DFT results

We ran PBEsol+D3 on chalcopyrite AgGaSe$_2$ (remark: doubtful: the gap is so narrow that the bands may be inverted) and found that its average electron effective mass is 0.04 m_e.